Computed values

amorphous oxide with a metal composition of In:Ga:Zn = 1:3:6, Zn atom (bonded to 4 O; 3.61 Å from the defect) at interstitial H (charge -1; as a hydroxyl; nearest metals Zn at 2.5 Å, Ga at 2.5 Å, Zn at 2.5 Å, Ga at 2.7 Å and Zn at 3.0 Å) by HSE06 on r2SCAN geometries (remark: such values missed their lab check; a learned potential made the glass; metals trap two of the electrons, and in HSE06 such forms are almost never as stable as charge +1; includes a lasting rearrangement of the glass) => ⁶⁷Zn C_Q -21.4 MHz
O interstitial defect near the SiO2–GaN(1-100) interface, 5.4 Å into the GaN from interface 1, bonded to 4 Ga at charge +2, bonded to 1 Ga + 1 N at charge 0, Fermi level at the VBM of GaN, against O2 molecules by HSE06 (remark: one site in one model; not checked against measurements) => formation energy for a defect charge of 0 1.57 eV
reaction GeH2(GeH3)-GeH3 + OH⁻ (Ge-Ge cleavage, aqueous, Ge cluster model), with 2 extra water molecules treated explicitly, 1 mol L⁻¹ etchant, direct pathway involving no adduct by ωB97M-V/SMD//B3LYP-D4 (remark: this method missed its lab check; the change with temperature is unreliable; ωB97M-V's barriers for Ge and SiGe are far above those from measured etch rates) => ΔG‡ at 80 °C (maximum rise in G from the reactants or any prior minimum) 105.0 kJ mol⁻¹, log10 of the reaction rate per bond in 1/s from the Eyring equation at 80 °C with 1 M etchant -2.7
the Si vacancy on Mo/Si-terminated C11b MoSi2(110), ideal cut by PBEsol + transition-state theory with r2SCAN vibrations (remark: the same calculation in r2SCAN missed its lab check on pure metals' adatoms; this ideal face wouldn't be stable in equilibrium) => log10 D_defect (cm²/s) at 300 °C, ⊥ [-110] -8.2